Simulation summary

- triclinic TlPuSiS<sub>4</sub> in P-1: r2SCAN+rVV10 mean Bader charge on thallium atoms 0.70 e, mean Bader charge on plutonium atoms 1.86 e, mean Bader charge on silicon atoms 2.69 e, mean Bader charge on sulfur atoms -1.31 e
- tetragonal Ga<sub>2</sub>BiAs in I-42d: r2SCAN+rVV10 bulk modulus K 57 GPa
- monoclinic C<sub>10</sub>H<sub>10</sub>ClNO in P2<sub>1</sub>: HSE06 hybrid DFT calculated E<sub>gap</sub> 2.88 eV
- bøgvadite (Na<sub>2</sub>Ba<sub>2</sub>SrAl<sub>4</sub>F<sub>20</sub>): r2SCAN meta-GGA C44 32.9 GPa, C55 21.6 GPa, C66 25.4 GPa, C15 3.4 GPa, C25 -1.8 GPa, C35 0.2 GPa